First-principles data

Q: What does r²SCAN give for amorphous (SiO2)0.876(Sc2O3)0.124 (remark: a learned potential made the glass)?
A: The formation energy is -3.042 eV/atom.

Task: estimate the r²SCAN result for amorphous Si0.79Al0.21O1.09N0.537 (remark: a learned potential made the glass).
Answer: formation energy -2.224 eV/atom

Task: estimate the r²SCAN result for amorphous Si0.62Ta0.2Mg0.18O1.041N0.586 (remark: a learned potential made the glass).
Answer: formation energy -2.161 eV/atom

Task: estimate the r²SCAN result for amorphous Si59Y41 oxynitride with 8% N (remark: a learned potential made the glass).
Answer: formation energy -3.111 eV/atom